{"compound": "Sc3C2Sb", "space_group": "P63/mmc", "system": "niobium-for-scandium substitution (3-fold site), 1 in 18", "method": "HSE06 hybrid DFT", "remark": "doubtful: the cells may differ in a second way, such as a distortion that only some of them made, so their differences needn't come from the stated change", "density of states within about 0.4 eV of the Fermi energy [states/eV per atom]": 0.253}
{"compound": "Lu3Pd4", "space_group": "R-3", "system": "Au substituting for Pd (site 2 of 3), 1 in 16", "method": "DFT (PBEsol)", "density of states within about 0.4 eV of the Fermi energy [states/eV per atom]": 0.492}
{"compound": "Pd14SnSb", "space_group": "P4/mmm", "method": "DFT (PBEsol)", "density of states within about 0.4 eV of the Fermi energy [states/eV per atom]": 1.041}
{"compound": "Zr5Al2Sb", "space_group": "Fmmm", "system": "tin-for-antimony substitution, 1 in 4", "method": "optPBE-vdW", "density of states within about 0.4 eV of the Fermi energy [states/eV per atom]": 1.173}
{"compound": "Pt7Zn2", "space_group": "P-31m", "method": "HSE06 hybrid DFT", "density of states within about 0.4 eV of the Fermi energy [states/eV per atom]": 0.553, "Voigt–Reuss–Hill shear modulus [GPa]": 73.81, "Young's modulus (Voigt–Reuss–Hill average) [GPa]": 200.7, "elastic tensor component C11 [GPa]": 360.7, "elastic tensor component C12 [GPa]": 171.6, "elastic tensor component C13 [GPa]": 181.1}
{"compound": "Pt3Cu2", "space_group": "C2/m", "method": "DFT (PBEsol)", "density of states within about 0.4 eV of the Fermi energy [states/eV per atom]": 0.799}
{"compound": "Ag3CuCo2Sn2", "space_group": "R-3m", "system": "neutral missing tin atom, 32-atom cell", "method": "DFT (PBEsol)", "density of states within about 0.4 eV of the Fermi energy [states/eV per atom]": 0.716, "degree of spin polarisation around EF [%]": -39.35, "largest atomic spin magnetic moment [μB]": 1.051}
{"compound": "V3S4", "space_group": "P63/m", "system": "C substituting for S (4-fold site), 1 in 16", "method": "DFT (PBEsol)", "density of states within about 0.4 eV of the Fermi energy [states/eV per atom]": 0.599}
{"compound": "TaW2B4", "space_group": "Immm", "system": "neutral B vacancy (9-fold site), 35-atom cell", "method": "DFT (PBEsol)", "density of states within about 0.4 eV of the Fermi energy [states/eV per atom]": 0.310}
{"compound": "NbWV2S8", "space_group": "P3m1", "method": "HSE06+D3(BJ)", "density of states within about 0.4 eV of the Fermi energy [states/eV per atom]": 0.111, "degree of spin polarisation around EF [%]": -38.97, "largest atomic spin magnetic moment [μB]": 1.048}
{"compound": "La3PdCu3", "space_group": "Imm2", "system": "neutral copper on the lanthanum site (12-fold site), 35-atom cell", "method": "DFT (PBEsol)", "density of states within about 0.4 eV of the Fermi energy [states/eV per atom]": 0.810}
{"compound": "Nb4InGaB2", "space_group": "P-6m2", "system": "Hg substituting for Ga, 1 in 4", "method": "HISS", "density of states within about 0.4 eV of the Fermi energy [states/eV per atom]": 0.225}
{"compound": "V2ZnN", "space_group": "R-3m", "method": "HSE06 hybrid DFT", "density of states within about 0.4 eV of the Fermi energy [states/eV per atom]": 0.477}
{"compound": "Y4ScSe7", "space_group": "Cm", "system": "neutral scandium on the yttrium site (site 2 of 4), 36-atom cell", "method": "DFT (PBEsol)", "density of states within about 0.4 eV of the Fermi energy [states/eV per atom]": 0.245}
{"compound": "Y5Ir3", "space_group": "P63/mcm", "system": "nickel-for-iridium substitution, 1 in 12", "method": "DFT (PBEsol)", "density of states within about 0.4 eV of the Fermi energy [states/eV per atom]": 0.724}
{"compound": "Hf2NbPd9", "space_group": "P4/mmm", "system": "zirconium-for-hafnium substitution, 1 in 4", "method": "r2SCAN+rVV10", "density of states within about 0.4 eV of the Fermi energy [states/eV per atom]": 0.745}